Calculated properties

DFT (LDA) predicts that the Fe₃Ni₂(0001) surface in R-3m (12.3 Å slab) (remark: doubtful: it includes the strain energy of another functional's geometry) has a specific surface energy of 3.12 J/m^2. DFT-PBEsol predicts that BaSrF4 in P4/mmm has a volumetric mass density of 4.741 g cm⁻³, an average nearest-neighbour interatomic distance of 2.547 angstrom, an average distance between Ba and its 8 nearest neighbours of 2.625 angstrom and an average distance between Sr and its 8 nearest neighbours of 2.531 angstrom. DFT-PBE predicts that Ti₄Pt₄SnPb₃ in P-43m (remark: doubtful: it includes the strain energy of another functional's geometry) has a mixing energy relative to TiPtSn and TiPtPb in the F-43m structure of -0.181 meV atom⁻¹. PET-OMat-S+D3(BJ) (machine-learned potential) gives a chromium substitutional on molybdenum (Cr_{Mo}) (site 1 of 3) in ordered W₀.₂₅Mo₀.₇₅S₁.₂₅Se₀.₇₅ in Cm (1 out of 6) a substitution energy E_sub of 0.66 eV. DFT (LDA) predicts that the ordered Sb₂S₁.₅Te₁.₅(010) surface in C2/m (8.1 Å slab) has a valence band maximum below the vacuum level of 5.07 eV. DFT-PBEsol predicts that C15 YIr₂ in Fd-3m has a N(E) within ~0.4 eV of E_F of 0.761 states/eV per atom. r2SCAN+D3(BJ) predicts that TiSnSSe₃ in Pm has a V/N of 23.6 A^3/atom. DFT-PBEsol predicts that the ordered Hg₀.₅Zn₀.₅Se(11-20) surface in R3m (6.2 Å slab) has a valence band maximum below the vacuum level of 5.52 eV. DFT (LDA) predicts that Ti2GeSiO8 in C2 has an electron effective mass of 2.70 mₑ. DFT-PBE gives InGa4P3As2 in R3m a unit-cell edge length a of 4.021 angstrom, a cell parameter along the c axis of 49.53 angstrom, a volumetric mass density of 4.572 g cm⁻³, an average nearest-neighbour interatomic distance of 2.440 angstrom and a minimum nearest-neighbour distance of 2.389 angstrom. PBE0@PBE predicts that a sheet of 2H-WTe₂ in P6₃/mmc (3L) has a valence band maximum below the vacuum level of 5.13 eV. SevenNet-0 (machine-learned potential) gives YThNi₄B₄C₂ in Cmmm a heat of formation of -0.54 eV/atom. rev-vdW-DF2 gives a sheet of 3R-MoSe2 in R3m (2 layers) (remark: doubtful) a valence band maximum below the vacuum level of 5.12 eV. DFT-PBEsol predicts that Au in Fm-3m has a K_0 of 174 GPa. As measured, it has a bulk modulus of 167 GPa. PBEsol+D3 predicts that a sheet of In2SeS in P-3m1 (3 layers) has an electron effective mass of 0.16 mₑ. DFT-PBEsol gives the MnFe₆(100) surface in C2/m (13.3 Å slab) a calculated band gap E_g of 0.00 eV.